Simulation summary

We ran r2SCAN on Si on O's site in rhombohedral YOF [R-3m] (remark: this charge state isn't settled) and found that its d_min(Si–Y), q = -4 is 2.53 angstrom and its Si off-site displacement, q = -4 is 0.64 angstrom.